vdW-DF-cx run on Ba2(O2)Cl2 (C2/m, #12) finished: E_form = -2.31 eV atom⁻¹
DFT (r2SCAN) run on caustic soda (Pnma, #62) finished: E_form = -1.43 eV atom⁻¹ [experiment: NaOH (rhombic, Cmcm): formation enthalpy = -425 kJ/mol (298 K)]
DFT (r2SCAN) run on Ca2Ir2Si (C2/c, #15) finished: E_form = -0.81 eV atom⁻¹
DFT (r2SCAN) run on MgAl6Si3C6O4 (C2, #5) finished: E_form = -1.19 eV atom⁻¹
vdW-DF3-opt2 run on TlBiCl6 (R-3, #148) finished: E_form = -0.97 eV atom⁻¹
DFT (PBE) run on Rh2InTe (P4/nmm, #129) finished: E_form = -0.27 eV atom⁻¹
r2SCAN+rVV10 run on PbThF8 (P-4, #81) finished: E_form = -3.28 eV atom⁻¹
DFT (r2SCAN) run on caesium aluminium hydride (I41/amd, #141) finished: E_form = -0.30 eV atom⁻¹ [experiment: CsAlH4 (phase not stated): formation enthalpy = -165 kJ/mol (298 K)]
DFT (r2SCAN) run on LiSi5BO12 (Cc, #9) finished: E_form = -2.86 eV atom⁻¹
r2SCAN+rVV10 run on TlSbO2 (P2/c, #13) finished: E_form = -1.21 eV atom⁻¹
DFT (r2SCAN) run on ScIr4In4 (R-3m, #166) finished: E_form = -0.44 eV atom⁻¹
DFT (r2SCAN) run on Gd3Y2Pt2Pb (I-42m, #121) finished: E_form = -0.93 eV atom⁻¹
DFT (r2SCAN) run on VCoSb (F-43m) finished: E_form = -0.18 eV atom⁻¹
DFT (r2SCAN) run on UPt2Si2 (P4/nmm, #129) finished: E_form = -0.97 eV atom⁻¹
r2SCAN+rVV10 run on tetragonal bismuth(III) oxychloride finished: E_form = -1.50 eV atom⁻¹ [experiment: formation enthalpy = -1.27 eV/atom (298 K)]
DFT (r2SCAN) run on Mg2RhTaO6 (R3, #146) finished: E_form = -2.51 eV atom⁻¹